Computed values

V2Cu3 in I4/mmm, fixed V2Co3 cell | MACE-MPA-0 (machine-learned potential) (remark: without LO-TO splitting) | highest-frequency Γ mode without LO–TO splitting 300 cm⁻¹